First-principles data

r2SCAN+rVV10 gives Ti single atom + 2 V_S (adjacent, both top layer) in free-standing 1H-MoS₂ monolayer (at its deepest site) a height above the mid-plane of the sheet of 1.92 Å, a net atomic charge of Ti from Bader analysis of 1.35 e, a Hirshfeld magnetic moment of Ti of 0.05 μB, a total magnetization of 0 μB, a d_min(Ti–S) of 2.35 Å and a d_min(Ti–Mo) of 2.54 Å.

HSE06 ΔSCF on r2SCAN+rVV10 geometries gives a Si atom (in a molecule with no bond to the surface; bonded to N and 3 C; one of 2 alike) of intact adsorbed SiMe3(NHSiMe3) on amorphous InGaZnO₄ bearing 6.9 OH groups per square nanometer (coverage 0.86 per nm²) (remark: its lab check passed, but had no case like this; one small patch, and a learned potential made the glass; the surface is metastable, as it has a lower form) a Si 2p3/2 binding energy (referenced to the vacuum level of the adsorbate-free surface, calibrated to one measured line) of 105.50 eV.